With DFT-PBEsol, we obtain for Rb substituting for K in a sheet of KOsOCl<sub>4</sub> (1 in 4) (remark: doubtful) a total spin magnetic moment of the cell of 2.658 Bohr magnetons.
With DFT-r2SCAN, we obtain for neutral V$_{\mathrm{Al}}$ (site 1 of 4) in Al$_2$N$_3$Sc [#156] (supercell size: 48 atoms) a total spin magnetic moment of the cell of 3 Bohr magnetons and a maximum site-projected spin moment of 0.508 Bohr magnetons.
Calculations on neutral Cu$_{\mathrm{i}}$ in F$_6$IrZn [#148] (supercell size: 32 atoms) with r²SCAN+D3(BJ)-ATM yield a total spin magnetic moment of the cell of 3 Bohr magnetons and a maximum site-projected spin moment of 0.521 Bohr magnetons.
With DFT (LDA), we obtain for Ge$_{\mathrm{Ga}}$ in Al$_5$As$_6$Ga [#115] (sublattice concentration 1/4) (remark: doubtful) a total spin magnetic moment of the cell of 0.000 Bohr magnetons and a maximum site-projected spin moment of 0.000 Bohr magnetons.
With rev-vdW-DF2, we obtain for a neutral In vacancy (site 1 of 6) in In6P4AsSb [P3m1] (36-atom cell) (remark: doubtful: the moment doesn't fit the electron count, so bands are partly filled on this k-mesh) a total spin magnetic moment of the cell of 1.667 Bohr magnetons and a maximum site-projected spin moment of 0.184 Bohr magnetons.
Calculations on Au$_{\mathrm{Fe}}$ in alpha-BiFeO$_3$ (sublattice concentration 1/8) with DFT (LDA) yield a total spin magnetic moment of the cell of 2.999 Bohr magnetons and a maximum site-projected spin moment of 3.511 Bohr magnetons.
With r²SCAN+rVV10, we obtain for N$_{\mathrm{O}}$ (site 4 of 6) in CrIn$_2$MnO$_6$ [#1] (sublattice concentration 1/18) a total spin magnetic moment of the cell of 20 Bohr magnetons and a maximum site-projected spin moment of 3.489 Bohr magnetons.
Calculations on Se$_{\mathrm{V}}$ in LuO$_4$V [#15] (sublattice concentration 1/4) with SCAN yield a total spin magnetic moment of the cell of 1 Bohr magnetons and a maximum site-projected spin moment of 0.237 Bohr magnetons.
With DFT-PBEsol, we obtain for Te$_{\mathrm{Br}}$ in Br$_2$CuLi$_4$N [#71] (sublattice concentration 1/10) a total spin magnetic moment of the cell of 1 Bohr magnetons and a maximum site-projected spin moment of 0.110 Bohr magnetons.
With DFT (LDA), we obtain for HHf$_3$O$_8$Sr$_3$ [#140] (intermediate pair configuration) (remark: doubtful) a total spin magnetic moment of the cell of 0.000 Bohr magnetons.
With r²SCAN+rVV10, we obtain for a neutral Li interstitial in K2LiSb [Cmcm] (32-atom cell) (remark: doubtful: the moment doesn't fit the electron count, so bands are partly filled on this k-mesh) a total spin magnetic moment of the cell of 0.750 Bohr magnetons and a maximum site-projected spin moment of 0.072 Bohr magnetons.
With DFT-PBEsol, we obtain for Mn6Co6WGe5 [P-62m] (far pair) (remark: doubtful: the cell, or its vacuum, may be too small for this result) a total spin magnetic moment of the cell of 28.57 Bohr magnetons and an energy of the pair relative to the two isolated defects of 0.248 eV.
Calculations on lead substituting for thallium (site 1 of 2) in I₆LaRbTl₂ [R3] (1 in every 6 substituted) with PBEsol+D3(BJ) yield a total spin magnetic moment of the cell of 1 Bohr magnetons and a maximum site-projected spin moment of 0.448 Bohr magnetons.
Calculations on O substituting for F in ZnReF6 [R-3] (4.17% O) with DFT-PBEsol yield a total spin magnetic moment of the cell of 9 Bohr magnetons and a maximum site-projected spin moment of 1.706 Bohr magnetons.
Calculations on Cr substituting for In in delafossite AgInO2 [R-3m] (1 in 7) with DFT-r2SCAN yield a total spin magnetic moment of the cell of 3 Bohr magnetons and a maximum site-projected spin moment of 2.611 Bohr magnetons.
With DFT-HSE06, we obtain for As$_{\mathrm{Si}}$ in Ge$_8$SiSn$_3$ [#156] (sublattice concentration 1/4) (remark: doubtful) a total spin magnetic moment of the cell of 0.000 Bohr magnetons and a maximum site-projected spin moment of 0.000 Bohr magnetons.
With DFT-r2SCAN, we obtain for substitutional vanadium on the calcium site in Ca$_2$O$_4$Sn [#55] (sublattice concentration 1/8) a total spin magnetic moment of the cell of 3 Bohr magnetons and a maximum site-projected spin moment of 2.370 Bohr magnetons.
With DFT-PBEsol, we obtain for S$_{\mathrm{I}}$ (site 4 of 4) in CsFeI$_4$ [#14] (sublattice concentration 1/16) (remark: not the ground state) a total spin magnetic moment of the cell of 19 Bohr magnetons and a maximum site-projected spin moment of 3.546 Bohr magnetons.
With SCAN+rVV10, we obtain for neutral V$_{\mathrm{Mg}}$ in Fr$_2$H$_4$Mg [#139] (supercell size: 63 atoms) (remark: doubtful: the cell's symmetry or starting geometry may have kept it from a lower structure) a total spin magnetic moment of the cell of 2 Bohr magnetons and a maximum site-projected spin moment of 0.132 Bohr magnetons.
With MVS, we obtain for Se$_{\mathrm{Ga}}$ in zincblende GaP [#216] (doped with 12.5% selenium) (remark: doubtful) a total spin magnetic moment of the cell of 0.313 Bohr magnetons and a maximum site-projected spin moment of 0.073 Bohr magnetons.
With DFT-PBEsol, we obtain for neutral V$_{\mathrm{Cd}}$ (site 4 of 4) in Cd$_4$Mg$_3$S$_6$Se [#8] (supercell size: 28 atoms) (remark: doubtful: the moment doesn't fit the electron count, so bands are partly filled on this k-mesh) a total spin magnetic moment of the cell of 0.553 Bohr magnetons and a maximum site-projected spin moment of 0.131 Bohr magnetons.
With DFT-PBEsol, we obtain for neutral V$_{\mathrm{Al}}$ (next to 1 As and 3 P) in ordered In$_{0.25}$Al$_{0.75}$P$_{0.75}$As$_{0.25}$ [#5] (supercell size: 48 atoms) a total spin magnetic moment of the cell of 1 Bohr magnetons and a maximum site-projected spin moment of 0.138 Bohr magnetons.
With DFT-HSE06, we obtain for Ag$_{\mathrm{Fe}}$ in FeIn$_2$Se$_4$ [#121] (sublattice concentration 1/5) a total spin magnetic moment of the cell of 15.03 Bohr magnetons and a maximum site-projected spin moment of 3.530 Bohr magnetons.
With rVV10, we obtain for Nb$_{\mathrm{Ta}}$ in S$_8$Ta$_2$VW [#187] (sublattice concentration 1/6) (remark: doubtful) a total spin magnetic moment of the cell of 4.501 Bohr magnetons.
With DFT-r2SCAN, we obtain for neutral V$_{\mathrm{O}}$ (3-fold site) in AmCO$_5$Rb [#194] (supercell size: 48 atoms) a total spin magnetic moment of the cell of 24 Bohr magnetons and a maximum site-projected spin moment of 4.497 Bohr magnetons.
Calculations on Cd$_{\mathrm{Li}}$ in antifluorite Li$_2$O (doped with 6.25% cadmium) with DFT-r2SCAN yield a total spin magnetic moment of the cell of 0.969 Bohr magnetons and a maximum site-projected spin moment of 0.099 Bohr magnetons.
With mTASK, we obtain for P$_{\mathrm{O}}$ (site 3 of 3) in Cr$_3$NaO$_8$ [#12] (sublattice concentration 1/24) a total spin magnetic moment of the cell of 10 Bohr magnetons and a maximum site-projected spin moment of 3.059 Bohr magnetons.
Calculations on P$_{\mathrm{C}}$ in Al$_4$CN$_2$O [#121] (sublattice concentration 1/5) with r²SCAN+D3(BJ)-ATM (remark: doubtful) yield a total spin magnetic moment of the cell of 0.481 Bohr magnetons and a maximum site-projected spin moment of 0.005 Bohr magnetons.
With PBEsol+U, we obtain for Cu$_{\mathrm{Ti}}$ in O$_2$Ti-II [#60] (sublattice concentration 1/8) (remark: doubtful: the moment doesn't fit the electron count, so bands are partly filled on this k-mesh) a total spin magnetic moment of the cell of 1.239 Bohr magnetons and a maximum site-projected spin moment of 0.875 Bohr magnetons.
With DFT-PBEsol, we obtain for Ga$_{\mathrm{Zn}}$ in Po$_2$Rb$_2$Zn [#72] (sublattice concentration 1/6) (remark: doubtful: the moment doesn't fit the electron count, so bands are partly filled on this k-mesh) a total spin magnetic moment of the cell of 0.889 Bohr magnetons and a maximum site-projected spin moment of 0.160 Bohr magnetons.
Calculations on neutral V$_{\mathrm{O}}$ (next to 1 Hf and 2 Ti) in GeHf$_2$O$_8$Ti [#10] (supercell size: 24 atoms) with MS0 yield a total spin magnetic moment of the cell of 2 Bohr magnetons and a maximum site-projected spin moment of 0.607 Bohr magnetons.
With r²SCAN+rVV10, we obtain for Cd$_{\mathrm{Y}}$ in F$_5$SrY [#15] (sublattice concentration 1/4) a total spin magnetic moment of the cell of 1 Bohr magnetons and a maximum site-projected spin moment of 0.465 Bohr magnetons.